An O vacancy (charge +1; the missing O was bonded to 2 In and 1 Ga; nearest metals In at 1.9 Å, In at 2.0 Å, Ga at 2.3 Å, Ga at 3.6 Å and Ga at 3.6 Å) in In-Ga-O in the amorphous phase (In:Ga at. ratio 1:1) was studied in DFT-r2SCAN (remark: not checked against measurements; a learned potential made the glass; this form is never the stable one in HSE06), where its second-moment width √M_2 of the full In, Ga and H ESR hyperfine envelope equals 375.8 mT, its standard deviation of the full EPR spectrum due to In, Ga and H hyperfine splittings excluding the largest-contributing nucleus equals 101.6 mT and its fractional spin participation ratio in a supercell of approximately 180 atoms equals 0.048.

Within LDA on r2SCAN+rVV10 geometries, an isolated slab with 8 metal-atom layers built from bulk ferroelectric Pca21 HfO2 in the (011) orientation (polar axis c, 1×2 cell, with 1 × (OH⁻ added on the positive face and H⁺ added on the negative face) per 74 Å² cell) (remark: not checked against measurements; sensitive to the arrangement of H) is found to have a vacuum level offset ΔE_vac (positive polar face minus negative polar face) of -0.50 eV.

Within HSE06 on r2SCAN geometries, an O atom (neighbours In at 2.06 Å (which has 4 O), In at 2.09 Å (6 O), Zn at 2.14 Å (5 O); 3.47 Å from the defect) at an O vacancy holding one H (charge 0; as H on metal; the missing O was bonded to 1 In, 1 Ga and 1 Zn; nearest metals Zn at 1.7 Å, In at 2.1 Å, Ga at 2.5 Å, Zn at 3.2 Å and Zn at 3.5 Å) in amorphous InGaZnO4 quenched at 270 K/ps (remark: not checked against measurements; a learned potential made the glass; this form is never the stable one in HSE06) is found to have an A_iso(¹⁷O) of -66.0 MHz, a ¹⁷O HFC tensor principal value of least magnitude of -43.0 MHz, an intermediate-magnitude principal value of the ¹⁷O hyperfine tensor of -44.0 MHz and a largest-magnitude ¹⁷O A-tensor principal component of -112 MHz.

Substitutional antimony on the silicon site (Sb_Si) in α-quartz SiO2 (net spin 0 μB at charge +1 and 1 μB at charge 0) was studied in DFT-HSE06 (remark: such values missed their lab check), where its reorganisation energy λ for q = +1, starting at the q = 0 equilibrium geometry equals 2.04 eV and its reorganisation energy λ for q = 0, starting at the q = +1 equilibrium geometry equals 1.70 eV.

The reaction H* + H* → H2(g) (recombinative desorption) at the two atoms of one dimer (Si-H and Si-H) on otherwise clean Si (001)-2×1 surface with −1.5% in-plane lattice strain (2.29 nm² cell) was studied in rev-vdW-DF2//r2SCAN+rVV10 (remark: r2SCAN+rVV10 missed its lab check on barriers), where its activation energy E_a equals 2.31 eV and its E_b,rev referenced to the adsorbed products equals 0.60 eV.

CH2CHCH2* + O* -> CH2CHCH* + OH* on Ir (111) was studied in harmonic transition-state theory on RPBE//rev-vdW-DF2 (remark: a lower path, on which other bonds change too, may exist), where its log₁₀(k_1/s⁻¹), forward step, per site with θ = 1 for each adsorbed reactant, T = 200 °C equals -1.0, its log₁₀(k_1/s⁻¹), forward step, per site with θ = 1 for each adsorbed reactant, T = 300 °C equals 1.3, its log₁₀(k_1/s⁻¹), forward step, per site with θ = 1 for each adsorbed reactant, T = 400 °C equals 3.0 and its 300 °C reverse rate constant per site at unit coverages, log10(k/s⁻¹) equals 3.2.

Within r2SCAN+rVV10, an α-In2Se3 bilayer with outward-facing fourfold-coordinated sides along the AbBcA BaCcB → AbBcA CbAaC sliding path (under a vertical pressure of 0.5 GPa, sites lettered from the bottom, anions in capitals) (remark: not checked against measurements; a layer's own planes slip at some shifts, so it may keep its form only by symmetry; a change to the β form may be easier than sliding) is found to have a sliding barrier ΔE of 27.97 meV per unit cell and a sliding energy barrier per unit area of 1.991 meV Å⁻².

Cu on La's site in hexagonal La2O3 (P-3m1) (in its lowest form at each charge) was studied in DFT-HSE06 (remark: the supercell may bias an open shell's anisotropy; it may have changed its form; not checked against measurements), where its thermodynamic transition level ε(0/-1) relative to the valence band maximum under -2% biaxial strain in the (001) plane equals 1.365 eV.

the Σ99 (557)[1-10] symmetric tilt grain boundary in diamond-cubic C was studied in DFT-r2SCAN (remark: not checked against measurements), where its single-crystal cleavage work parallel to the boundary planes equals 10.59 J/m2.

Within RPBE//r2SCAN+rVV10, the etch step *AlF + HF(g) → *AlF-F + H (on 1 O) (HF splitting its H-F bond) on non-crystalline Al2O3 bearing 7.2 fluorine atoms per nm² (at a site with one Al that starts bonded to F at 1.78, O at 1.80, O at 1.88, O at 1.88 and O at 1.88 Å, 1.11 nm² cell) (remark: not checked against measurements; one patch of a glass that a learned potential made; one site of one small amorphous model; the surface is metastable, as it has a lower form) is found to have a reactant adsorption energy (negative if bound) of -0.62 eV.

Within LAK on r2SCAN geometries, a Zn atom (bonded to 5 O; 3.27 Å from the defect) at an O vacancy holding two H (charge 0; as two H on metals; the missing O was bonded to 1 In and 3 Zn; nearest metals Zn at 1.9 Å, Zn at 2.1 Å, Zn at 2.2 Å, In at 2.3 Å and Zn at 3.0 Å) in amorphous In-Zn oxide (In:Zn = 1:3) (remark: such values missed their lab check; a learned potential made the glass) is found to have a ⁶⁷Zn NMR quadrupolar coupling parameter C_Q of 21.7 MHz.

Within ωB97M-V//ωB97X-D3(BJ), the complex formed between NbCl5 and CH3 prior to the gas-phase abstraction yielding NbCl4 and CH3Cl (doublet) (remark: not checked against measurements) is found to have an enthalpy relative to the separated reactants at 298 K of -21.3 kJ mol⁻¹.

the aqueous cleavage of the Si-Si bond of Si(SiH3)F2-SiH3 (a cluster model of silicon) by HF2⁻ (3 further explicit waters, etchant at 1 mol/L, associative path) was studied in ωB97M-V/SMD//B3LYP-D4 (remark: this method missed its lab check; the vibrations don't confirm a saddle), where its electronic energy of TS1 (Si–F bond formation) relative to the isolated reactants equals -47.4 kJ mol⁻¹.

Hf dissolved in Al2Cu (#140) (rich limits set by the pure elements or spontaneous vacancies, ignoring other compounds) was studied in PBEsol on r2SCAN geometries (remark: the same calculation in r2SCAN missed its lab check), where its equilibrium E_a for Al-vacancy-assisted diffusion from the ground-state site, Cu-rich equals 1.81 eV and its equilibrium activation energy for diffusion by the Al vacancy mechanism, relative to its most stable site (Al-rich limit) equals 2.07 eV.

ζ-Zn13Co was studied in optB88-vdW//rev-vdW-DF2 (remark: not checked against measurements), where its harmonic formation free energy at 200 °C equals -0.039 eV/atom, its harmonic formation free energy at 300 °C equals -0.037 eV/atom and its harmonic formation free energy at 400 °C equals -0.035 eV/atom.

polar orthorhombic ZrO2 containing Si on 3.12% of cation sites and uncompensated V_O on 3.12% of O sites (stress-free, one quasi-random Zr31SiO62 cell, single domain, axis 1 the long one and 3 along the polarization as counted from fluorite) was studied in DFT-HSE06 (remark: not checked against measurements), where its elastic modulus C11 equals 329 GPa, its elastic modulus C22 equals 375 GPa, its elastic modulus C33 equals 366 GPa, its elastic modulus C23 equals 126 GPa, its elastic modulus C13 equals 97 GPa and its elastic modulus C12 equals 127 GPa.

PO* → O* + P* on the Si-terminated IrSi(011) surface (b < a < c setting) was studied in harmonic transition-state theory on r2SCAN+rVV10//rev-vdW-DF2 (remark: the same calculation in rev-vdW-DF2 missed its lab check on barriers), where its log10 k_fwd (s⁻¹) at 200 °C equals -2.3, its log10 k_fwd (s⁻¹) at 300 °C equals 0.4, its log10 k_fwd (s⁻¹) at 400 °C equals 2.4 and its 300 °C reverse rate constant per site at unit coverages, log10(k/s⁻¹) equals 9.6.

Within DFT-r2SCAN, interstitial aluminum (Al_i) in β-MoSi2 (remark: the spin is unsure; a lower state may be missing; the guest may have taken a host atom's site) is found to have a number of unpaired electrons in the +3 charge state of 0.0, a number of unpaired electrons in the +2 charge state of 1, a number of unpaired electrons in the +1 charge state of 0.0 and a μ_Al in the PAW sphere at defect charge state q = +2 of 0.00 Bohr magnetons.

the reactant complex of the gas-phase protolysis CuI + N2H4 → Cu(NH2NH) + HI (singlet) was studied in ωB97X-D3(BJ), where its ΔS(298 K, 1 bar) relative to separated reactants equals -135.6 J/(mol K) and its total Hirshfeld charge of the reactant 1 fragment equals -0.22 e.

SiBr2CH3* → CH3* + SiBr2* on Mo(110) was studied in RPBE//rev-vdW-DF2 (remark: not checked against measurements), where its energy of reaction with all species adsorbed separately equals -1.41 eV.

The reaction Ru(tmm)(CO)3 → Ru(tmm)(CO)2* + CO (Ru(tmm)(CO)3 = tricarbonyl(trimethylenemethane)ruthenium) at a full inhibitor layer of butylamine (bound by BuNH2 → C4H11N*; 1.7 per nm²) on amorphous Si3N4 surface with 4.3 NH2 nm⁻² and 4.3 NH nm⁻² (1.16 nm² cell) was studied in rev-vdW-DF2//r2SCAN+rVV10 (remark: not checked against measurements; an unconfirmed saddle; its edge-sharing tetrahedra may be unusually reactive; one patch of a glass that a learned potential made; the reference layer relaxed to a lower form; the slab has a lower form), where its transition-state energy relative to the separated reactants equals 1.19 eV, its E_a from the adsorbed state equals 1.87 eV and its change in transition-state energy on inhibition, inhibited minus uninhibited, most favourable site on each surface equals 0.21 eV.

Within r2SCAN+rVV10, a lone ruthenium adatom on a pseudomorphic Zn monolayer film on Cu(111) (remark: the adatom is metastable, as it's lower once it enters or rearranges the surface; functionals disagree on its spin; the added element's arrangement is assumed) is found to have a shortest interatomic distance to Zn at the equilibrium adsorption site (lowest in energy) of 2.28 Å, a vertical adatom height in the most favourable adsorption site, referenced to the clean surface's outermost atom of 1.64 Å, a Bader charge at the most stable site of -0.38 e and an adatom spin moment magnitude (Hirshfeld) at the preferred adsorption site of 1.05 Bohr magnetons.

Within ωB97M-V without VV10//ωB97X-D3(BJ), gaseous BFBr (name: bromofluoroboron) (remark: not checked against measurements) is found to have an isotropic static electronic polarizability of 5.88 Å^3.

Within optB88-vdW//rev-vdW-DF2, SiHN(CH3)2 adsorbed on Ru/Si-terminated CsCl-type RuSi(110) (remark: the same calculation in rev-vdW-DF2 missed its lab check) is found to have a formation energy ΔE_f with respect to gaseous CH4, NH3, SiH4 and H2 of 0.07 eV.